Crystal & Space group & Functional & Remark & Result & measured \\
\hline
Re$_{2}$Sb$_{4}$O$_{13}$ & P$\bar{1}$ & r²SCAN+rVV10 & - & density 6.00 g/cm³ & - \\
Au$_{3}$InSn$_{2}$ & I4/mmm & DFT-r2SCAN & elastically unstable & density 11.3 g/cm³ & - \\
Cr$_{2}$VTe$_{6}$ & C2/m & r²SCAN+rVV10 & - & density 6.53 g/cm³ & - \\
La$_{2}$MnSbO$_{7}$ & Imma & r²SCAN+U & - & density 6.34 g/cm³ & - \\
Zr$_{2}$Ir$_{3}$Si$_{4}$ & Cmce & DFT-r2SCAN & - & density 10.6 g/cm³ & - \\
La$_{2}$AgAu$_{4}$Si$_{3}$ & P$\bar{4}$m2 & DFT-r2SCAN & - & density 10.3 g/cm³ & - \\
YbAtF & P4/nmm & r²SCAN+rVV10 & - & density 8.80 g/cm³; formation energy with spin-orbit coupling -2.680 eV/atom & - \\
Ni8SbAs2 & C2/m & DFT-r2SCAN & - & density 9.19 g/cm³ & - \\
BaAgGaGe$_{2}$ & I$\bar{4}$m2 & DFT-r2SCAN & - & density 6.68 g/cm³ & - \\
BaBi(SeO$_{3}$)$_{2}$Cl & Cmc2$_{1}$ & DFT-r2SCAN & - & density 5.72 g/cm³ & - \\
Mo$_{2}$Co$_{3}$Ga & P6$_{3}$/mmc & DFT-r2SCAN & - & density 9.47 g/cm³ & - \\
Ba2CuF6 & C2/m & DFT-r2SCAN & - & density 5.77 g/cm³ & - \\
NpTe$_{2}$ & P4/nmm & r²SCAN+rVV10 & - & density 9.09 g/cm³ & - \\
La$_{10}$ZnSi$_{5}$ & Fmm2 & DFT-r2SCAN & - & density 5.81 g/cm³ & - \\
La$_{2}$Ni$_{4}$PdP$_{3}$ & P$\bar{4}$m2 & DFT-r2SCAN & - & density 7.50 g/cm³ & - \\
In4Ga5 & I4/mmm & DFT-r2SCAN & - & density 6.87 g/cm³ & - \\
CaNiPdO$_{4}$ & Imma & r²SCAN+U & elastically unstable & density 5.21 g/cm³ & - \\
AgRuTaO$_{6}$ & P312 & DFT-r2SCAN & elastically unstable & density 7.33 g/cm³ & - \\
Pr$_{2}$NCl$_{3}$ & Ibam & DFT-r2SCAN & elastically unstable & density 4.59 g/cm³ & - \\
Ca$_{2}$CuGa$_{7}$ & P$\bar{4}$m2 & DFT-r2SCAN & - & density 5.54 g/cm³ & - \\
GaTa$_{4}$Te$_{8}$ & F$\bar{4}$3m & r²SCAN+rVV10 & - & density 8.73 g/cm³ & - \\
In$_{7}$Ga$_{5}$ & Pmm2 & DFT-r2SCAN & - & density 6.97 g/cm³ & - \\
VCoGa & P6$_{3}$/mmc & DFT-r2SCAN & - & density 8.14 g/cm³ & - \\
La$_{3}$Au$_{2}$Zn$_{2}$Ge$_{4}$ & Immm & DFT-r2SCAN & - & density 8.43 g/cm³ & - \\
Mg$_{2}$PdPt$_{3}$Si$_{4}$ & P$\bar{4}$m2 & DFT-r2SCAN & elastically unstable & density 8.74 g/cm³ & - \\
NH$_{4}$V$_{3}$O$_{8}$ & P2$_{1}$/m & r²SCAN+rVV10 & - & density 3.08 g/cm³ & density = 3.03 g/cm³ (powder) \\
Y$_{5}$In$_{3}$S & P6$_{3}$/mcm & DFT-r2SCAN & - & density 5.65 g/cm³ & - \\
La$_{2}$CoMnO$_{6}$ & C2/m & r²SCAN+U & - & density 6.87 g/cm³ & - \\
ZnIn8 & I4/mmm & DFT-r2SCAN & - & density 7.10 g/cm³ & - \\
BaCuSeF & P4/nmm & DFT-r2SCAN & - & density 6.07 g/cm³ & - \\
ZrMn$_{2}$Al$_{10}$ & Cmcm & DFT-r2SCAN & - & density 3.89 g/cm³ & - \\
Zr$_{4}$PtAu$_{3}$ & Cm & DFT-r2SCAN & - & density 11.9 g/cm³ & - \\